| formula | space group | system | functional | remark | result |
|---|---|---|---|---|---|
| PtRh2ScB | P2/m, #10 | substitutional silver on the platinum site, 1 in 6 | OFR2 | doubtful: it includes the strain energy of another functional's geometry | substitution energy 1.98 eV |
| MnZr2Hf3 | Cmmm, #65 | (100)-oriented surface, 9.7 Å film | TM | - | density of states within about 0.2 eV of the Fermi level 1.318 states/eV per atom |
| GaCoCuO4 | Imma, #74 | substitutional manganese on the cobalt site, 1 in 4 | r2SCAN+rVV10 | not the ground state; doubtful | density of states within about 0.4 eV of the Fermi level 0.300 states/eV per atom; spin polarisation near the Fermi level -31.70 %; net spin moment of the cell 14.09 μB; largest spin moment on one atom 3.789 μB |
| Ga2Al2P3As | P1 | - | MN12-SX | - | calculated widest gap near the Fermi level 2.062 eV; calculated gap between filled and empty levels 2.062 eV |
| BiLi9Sb2 | Immm, #71 | - | HSE06 | - | calculated band gap 1.04 eV |
| L12 Ni3Mn | Pm-3m, #221 | substitutional tungsten on the nickel site, 1 in 24 | PBEsol | - | lattice constant a 3.522 Å; mean distance from the doped site to its 12 nearest neighbours 2.522 Å; change in volume per atom 1.547 % |
| pseudobrookite-type Ti2FeO5 | - | neutral oxygen vacancy (next to 2 Fe and 2 Ti), 48-atom cell | HSE06 | doubtful | calculated widest gap near the Fermi level 1.437 eV |
| Cu4CrSe4 | I-42m | - | vdW-DF-C09 | - | density of states within about 0.4 eV of the Fermi level 0.438 states/eV per atom; spin polarisation near the Fermi level 90.35 %; largest spin moment on one atom 2.346 μB |
| C14 Mn2Nb | - | neutral niobium vacancy, 36-atom cell | PBEsol | - | density of states within about 0.4 eV of the Fermi level 1.366 states/eV per atom |
| delafossite CuScO2 | R-3m, #166 | substitutional platinum on the scandium site, 1 in 7 | revPBE0 | - | net spin moment of the cell 1 μB; largest spin moment on one atom 0.607 μB |
| NaKCsP | P-3m1, #164 | (10-10)-oriented surface, 9.0 Å film | PBEsol | - | ionization energy 1.93 eV |
| Cu4PdNiSi2 | Cmmm, #65 | - | r2SCAN | - | volume 11.9 Å³/atom |
| HfZr4NbN6 | P3m1 | O substituting for N (site 5 of 6), 1 in 18 | HSE06 | - | substitution energy -1.27 eV |
| MoCu7Au8 | Cmmm, #65 | far pair | r2SCAN | doubtful | interaction energy of the pair (negative for attraction) -0.165 eV |
| Y3Cu2In3 | P31m | - | WC | - | density of states within about 0.4 eV of the Fermi level 0.664 states/eV per atom |
| Cu4Sc4PO7 | P-6m2, #187 | middle pair | r2SCAN | doubtful | interaction energy of the pair (negative for attraction) 2.723 eV |
| Cd4NaAs3 | R-3m, #166 | - | r2SCAN | - | density of states within about 0.4 eV of the Fermi level 0.057 states/eV per atom |
| CuSr2Ge2O7 | P-421m, #113 | (100)-oriented surface, 4.1 Å film | SOGGA | - | calculated band gap 0.81 eV |
| AlInSrTe4 | P4/nbm, #125 | (100)-oriented surface, 8.2 Å film | HSE12 | - | electron affinity 3.74 eV |
| Mo3BaTe3 | P63/m, #176 | - | r2SCAN+SOC | - | density of states within about 0.4 eV of the Fermi level 0.520 states/eV per atom |
| PtSeO3 | P21/m, #11 | - | r2SCAN+rVV10 | - | hole mass (harmonic mean over directions) 1.832 m_e; shear modulus (Hill average) 18.78 GPa; Young's modulus (Hill average) 48.16 GPa; Poisson's ratio (Hill average) 0.282 |
| CaSr6Ba2 | C2/m, #12 | (110)-oriented surface, 10.8 Å film | r2SCAN | - | calculated band gap 0.00 eV |
| L12 Pd3V | - | substitutional cobalt on the palladium site, 1 in 24 | PBEsol | doubtful | substitution energy 0.44 eV |
| Zn2MoTi2Zr | Cmmm, #65 | - | PBEsol | - | bulk modulus 131 GPa |
| Zr6CuGa2 | P31m | - | HSE06 | - | density of states within about 0.4 eV of the Fermi level 0.810 states/eV per atom |
| wurtzite ZnTe | - | substitutional iron on the zinc site, 5.56% Fe | HSE06 | - | calculated gap between filled and empty levels 2.248 eV; net spin moment of the cell 4 μB; largest spin moment on one atom 3.491 μB |
| YFeF6 | C2/m | (100) surface, 5.2 Å film | PBEsol | - | electron affinity 6.89 eV |
| Pt3V | Pmmn, #59 | - | r2SCAN | - | lattice constant a 4.461 Å; lattice constant b 5.484 Å; lattice constant c 4.790 Å; density 18.03 g/cm³; mean distance to the nearest neighbour 2.701 Å; mean distance from V to its 12 nearest neighbours 2.741 Å |
| AlGaBaTe4 | P4/nbm, #125 | (100)-oriented surface, 4.2 Å film | LDA | - | electron affinity 3.53 eV |
| Fe3Co5 | P4mm | Mo substituting for Fe (site 1 of 3), 1 in 12 | PBEsol | - | substitution energy 0.75 eV |
| HfSb2 | Pnnm | (010) surface, 18.7 Å film | rev-vdW-DF2 | - | work function 4.90 eV |
| Sn5MgTe6 | C2/m, #12 | substitutional gallium on the tin site (site 2 of 3), 1 in 15 | HSE06 | doubtful: it includes the strain energy of another functional's geometry | substitution energy 0.29 eV |